Simulation summary

compound, space group, theory, formation energy per atom [eV/atom]
Bi3InSn2Se8, C2/m, r²SCAN+rVV10, -0.48